{"formula": "C6H13NO4 in water", "case": "singlet, protonated at alcohol O ×2 and amine N; ligand, in any protonation state: bicinate", "xc": "ωB97M-V/SMD//B3LYP-D4 with no outer waters", "intrinsic atomic orbital charge on the most negative donor atom [e]": -0.73, "intrinsic atomic orbital charge on the most positive H [e]": 0.415}
{"formula": "amorphous In-Ga-Zn-O (In:Ga:Zn = 10:1:1)", "case": "O atom (neighbours Ga at 1.88 Å (which has 4 O), In at 2.09 Å (5 O), In at 2.18 Å (5 O), In at 2.58 Å (6 O); 2.48 Å from the defect) at an O vacancy (charge +2; the missing O was bonded to 3 In; nearest metals In at 2.3 Å, In at 2.3 Å, In at 2.5 Å, In at 3.1 Å and In at 3.2 Å), broadened by 1 eV, energy scale aligned to the experimental peak of ZnO", "xc": "LAK with a full core hole on r2SCAN geometries", "remark": "not checked against measurements; a learned potential made the glass", "peak cross-section of the O K-edge absorption (1st of 3 peaks) [Mb]": 0.85, "peak cross-section of the O K-edge absorption (2nd of 3 peaks) [Mb]": 0.82, "peak cross-section of the O K-edge absorption (3rd of 3 peaks) [Mb]": 0.37}
{"formula": "layered hexagonal (held flat) GaN with compensating vacancies on 4.17% of the cation sites and compensating vacancies on 4.17% of the N sites", "case": "variable-cell relaxation to zero stress, Ga46N46 supercell", "xc": "HSE06 on r2SCAN+rVV10 geometries", "remark": "this method missed its lab check", "calculated band gap (counting any defect levels) [eV]": 1.55}
{"formula": "CH3C(O)CHC(C)O(ads) → CH3C(O)CHCC(ads) + O(ads) on Si-terminated CoSi2(111)", "xc": "rev-vdW-DF2", "C-O distance in the transition state (breaking bond) [Å]": 1.85, "magnitude of the transition state's imaginary frequency (rigid slab) [cm-1]": 320, "net Bader charge on the adsorbate in the transition state [e]": -3.68, "zero-point correction to the forward barrier [eV]": -0.06}
{"formula": "gas-phase dissociative electron attachment e⁻ + GaF3(OMe2) → GaF2(OMe2)⁻ (as loosely held pieces) + F", "xc": "r2SCAN-D4//ωB97X-D3(BJ)", "remark": "not checked against measurements", "thermochemical threshold energy at 0 K [eV]": 3.25}
{"formula": "P42/nmc tetragonal HfO2, Gd on 12.5% of cation sites, compensating O vacancies on 3.12% of O sites", "case": "zero external stress, random alloy modelled by one Hf28Gd4O62 SQS", "xc": "r2SCAN+rVV10", "remark": "the tetragonal cell is distorted, and is tetragonal only on average; the cell is held, and may deform if free", "effective polar phonon frequency [cm-1]": 217}
{"formula": "amorphous In-Ga-Zn-O (In:Ga:Zn = 1:1:2)", "case": "In atom (with a share of the trapped electrons; neighbours O at 2.14, 2.15 and 2.26 Å; nearest metal Zn at 2.53 Å; 2.33 Å from the defect) at an O vacancy holding one H (charge -1; as H on metal; the missing O was bonded to 1 In, 1 Ga and 2 Zn; nearest metals Zn at 2.1 Å, In at 2.3 Å, Zn at 2.3 Å, Ga at 2.5 Å and Ga at 3.4 Å)", "xc": "HSE06 on r2SCAN geometries", "remark": "such values missed their lab check, which had only other elements; a learned potential made the glass; metals trap two of the electrons, and in HSE06 such forms are almost never as stable as charge +1; includes a lasting rearrangement of the glass", "quadrupole coupling C_Q of ¹¹⁵In [MHz]": -339, "field-gradient asymmetry η": 0.41}
{"formula": "a-HfO2 (6.7 OH/nm²)", "case": "reaction O-[C6H11]* + Hf(NMe2)4 → O-Hf(NMe2)3* + [C6H11]NMe2 (Hf(NMe2)4 = tetrakis(dimethylamido)hafnium) at a full inhibitor layer of 3-hexyne (bound by hexyne + H* → C6H11*; 2.5 per nm²), simulation cell cross-section 1.19 nm²", "xc": "HSE06-D3(BJ)//r2SCAN+rVV10", "remark": "not checked against measurements; an unconfirmed saddle; one patch of a glass that a learned potential made", "transition-state energy (relative to the separated reactants) [eV]": 0.94, "activation barrier (from the adsorbed state) [eV]": 1.72}
{"formula": "clean MgO(100)", "case": "Si atom (bonded to 3 H and N; one of 2 alike) of intact adsorbed trisilylamine, coverage 0.71 × 10¹⁴ cm⁻²", "xc": "PBEsol ΔSCF on r2SCAN+rVV10 geometries", "remark": "not checked against measurements; at best metastable, as a reacted form is lower", "core-level Si 2p3/2 binding-energy shift (relative to Si bonded to 3 H and N in gaseous SiH3(NSi2H6)) [eV]": -1.59}
{"formula": "gaseous InMe2(SiH3)", "case": "name: dimethyl(silyl)indium", "xc": "ωB97X-D3(BJ)", "zero-point energy [eV]": 2.585}
{"formula": "Si(110), with one F on each top Si atom", "case": "etch step (*Si)SiF3 + *Si-F → *Si-*Si + SiF4(g) (SiF4 leaving, with a neighbour's F; once the site has reacted with 2 F2), 1.25 nm² cell", "xc": "HSE06-D3(BJ)//r2SCAN+rVV10", "remark": "its k-points omit Γ, so the gap may be too wide", "calculated gap of the thin slab with its surface states (before the step) [eV]": 2.46, "highest occupied level of the slab (before the step, relative to vacuum) [eV]": -7.43, "lowest unoccupied level of the slab (before the step, relative to vacuum) [eV]": -4.97}
{"formula": "attack of OH⁻, accompanied by N(CH3)4⁺, that cleaves the Si–O bond of SiF3-OSiH3 (a molecular model of SiO2) in water", "case": "microsolvated by 3 additional H2O, c(preassociated etchant) = 1 mol/L, associative path", "xc": "PBE0-D3(BJ)/SMD//B3LYP-D4", "remark": "this method missed its lab check", "Gibbs energy of the reactant complex relative to the separated reactants (25 °C) [kJ/mol]": 30.6, "Gibbs energy of the first intermediate relative to the separated reactants (adduct, 25 °C) [kJ/mol]": -74.2, "Gibbs energy of the second transition state relative to the separated reactants (Si-O forms, 25 °C) [kJ/mol]": -38.5, "Gibbs energy of the second intermediate relative to the separated reactants (adduct, 25 °C) [kJ/mol]": -44.6, "Gibbs energy of the third transition state relative to the separated reactants (2 H transfers, 25 °C) [kJ/mol]": -5.3, "Gibbs energy of the third intermediate relative to the separated reactants (adduct, 25 °C) [kJ/mol]": -22.1}
{"formula": "SiClF2(ads) → SiF2(ads) + Cl(ads) on Si-terminated NbSi2(10-12)", "xc": "optB88-vdW//rev-vdW-DF2", "remark": "not checked against measurements", "reaction energy (each species adsorbed separately) [eV]": -0.24}
{"formula": "m-zirconium oxide", "case": "Fe-for-Zr substitution, charge +1, spin 5/2, about C1 symmetry, nucleus: O with 1 Fe at 2.07 Å and 3 Zr at 2.11 to 2.24 Å, 2.07 Å from the atom with the most spin", "xc": "DD-PBE0 on HSE06 geometries", "isotropic ¹⁷O hyperfine coupling a [MHz]": -13.3, "axial ¹⁷O hyperfine coupling b (A∥ = a + 2b) [MHz]": -3.42, "quadrupole coupling eQVzz/h of ¹⁷O [MHz]": -1.87, "net spin on the atom (in its Voronoi cell) [electrons]": 0.117}
{"formula": "B2H6 on hydroxyl-covered wurtzite ZnO (10-10) with μ1-OH, bridging OH and H2O densities of 3.0, 3.0 and 3.0 nm⁻², respectively", "case": "coverage 0.75 per nm², reacted: 1 of its B on 1 O, rearranged, and in the adsorbate 1 B-H bond opened, and in the surface 1 O-H bond opened and 1 O-H bond formed", "xc": "HSE06-D3//r2SCAN+rVV10", "remark": "not checked against measurements; other products may be lower", "reactive adsorption energy from the gas (negative if exothermic) [eV]": -0.83}
{"formula": "asymmetric 46.8° grain boundary (1 -12 8)/(14 -3 2) (Σ19) in fcc Rh", "xc": "DFT-r2SCAN", "remark": "not checked against measurements", "grain boundary energy [J/m²]": 1.38}
{"formula": "H2SO4-assisted hydrolysis of the Si–N bond in the silicon nitride cluster model Si(OH)3-N(SiH3)2 in aqueous solution", "case": "microsolvated by 3 additional H2O, c(preassociated etchant) = 1 mol/L, associative path", "xc": "ωB97M-V/SMD//B3LYP-D4", "remark": "this method missed its lab check; the change with temperature is unreliable; ωB97M-V's Si-N barriers are far below those from measured etch rates", "Gibbs energy barrier at 80 °C (largest rise from the reactants or any minimum reached first) [kJ/mol]": 60.6, "log10 of the Eyring rate per bond in s⁻¹ (80 °C, 1 mol/L of preassociated etchant)": 3.9, "Gibbs energy barrier at 160 °C (largest rise from the reactants or any minimum reached first) [kJ/mol]": 78.9, "log10 of the Eyring rate per bond in s⁻¹ (160 °C, 1 mol/L of preassociated etchant)": 3.4}
{"formula": "reaction SiF* → F* + Si* on Si/Ti-terminated Ti5Si3(0001)", "xc": "harmonic transition-state theory on r2SCAN+rVV10//rev-vdW-DF2", "remark": "the same calculation in rev-vdW-DF2 missed its lab check on barriers; run without spin, with rev-vdW-DF2's change with spin added; the program warned about an electronic state", "log10 of the forward rate constant in s⁻¹ (200 °C)": 9.8, "log10 of the forward rate constant in s⁻¹ (300 °C)": 10.3, "log10 of the forward rate constant in s⁻¹ (400 °C)": 10.6, "log10 of the backward rate constant in s⁻¹ (300 °C, per site at unit coverages)": -0.7}
{"formula": "aluminium nitride (AlN)", "sg": "No. 186", "case": "periodically ordered alloy containing 1 Sc_Al per 6 Al lattice sites, wurtzite phase, neutral Al5ScN6 cell with P31m symmetry, under uniaxial tensile stress in the [0001] direction", "xc": "DFT-r2SCAN", "distance between the Al-N neighbours that the load stretches most (at 12.5% tensile strain) [Å]": 2.099, "distance between the Al-N neighbours that the load stretches most (at 15% tensile strain) [Å]": 2.191, "distance between the Al-N neighbours that the load stretches most (at 16% tensile strain) [Å]": 2.253, "distance between the Al-N neighbours that the load stretches most (at 17.5% tensile strain) [Å]": 2.363}
{"formula": "gaseous Fe(CO)4(SMe2)⁺", "case": "doublet, cation of: tetracarbonyl(dimethyl sulfide)iron", "xc": "ωB97X-D3(BJ)", "highest Hirshfeld spin population on one carbonyl ligand": 0.02, "Hirshfeld spin population on the dimethyl sulfide ligand": 0.03}
{"formula": "anatase TiO2 with 1 Mg for Ti and 2 interstitial H in 8 formula units", "case": "lowest arrangement found, stress-free, space group P1, the ideal anatase cell's axes a ≤ b", "xc": "r2SCAN+rVV10", "remark": "not checked against measurements; includes local shifts around the defects", "mean polar displacement of Ti along a [Å]": 0.005, "mean polar displacement of Ti along b [Å]": 0.035, "mean polar displacement of Ti along c [Å]": 0.002, "ionic polarization from formal charges [μC/cm²]": 3.5}
{"formula": "amorphous In-Ga-Zn-O (In:Ga:Zn = 5:1:3)", "case": "Zn atom (bonded to 5 O; 2.63 Å from the defect) at interstitial H (charge -1; as a hydroxyl; nearest metals Ga at 2.4 Å, Ga at 2.6 Å, Zn at 2.6 Å, In at 2.7 Å and In at 2.8 Å)", "xc": "DFT-r2SCAN", "remark": "not checked against measurements; a learned potential made the glass; it may ionize in a larger cell; metals trap two of the electrons, and in HSE06 such forms are almost never as stable as charge +1; includes a lasting rearrangement of the glass; without the cell's charged background, about 0.2 eV higher per unit of positive charge; with the core hole its sign may differ", "initial-state Zn 1s binding-energy shift (relative to its element's mean in the defect-free film) [eV]": 0.21, "initial-state Zn 1s binding-energy shift (relative to the same atom without the defect) [eV]": 0.59}
{"formula": "F⁻-mediated splitting of GeCl2(OH)-OGeH3 (GeO2 model cluster) at its Ge–O bond under aqueous conditions", "case": "explicit solvation by 3 further H2O, 1 mol dm⁻³ etchant, by an associative mechanism", "xc": "r2SCAN-D4/SMD//B3LYP-D4", "remark": "this method missed its lab check", "Gibbs energy of the third intermediate relative to the separated reactants (adduct, 25 °C) [kJ/mol]": -5.1, "Gibbs energy of the fourth transition state relative to the separated reactants (Ge-O breaks, 25 °C) [kJ/mol]": 8.7, "Gibbs energy of the product complex relative to the separated reactants (25 °C) [kJ/mol]": -10.7}
{"formula": "amorphous InGaZnO4", "case": "O atom (bonded to 1 Ga and 2 Zn; 3.32 Å from the defect) at an O vacancy holding one H (charge +1; as H on metal; the missing O was bonded to 1 In, 2 Ga and 1 Zn; nearest metals Ga at 1.8 Å, Zn at 2.1 Å, In at 2.3 Å, Ga at 2.3 Å and Ga at 3.4 Å)", "xc": "LAK on r2SCAN geometries", "remark": "such values missed their lab check; a learned potential made the glass", "quadrupole coupling C_Q of ¹⁷O [MHz]": -4.18}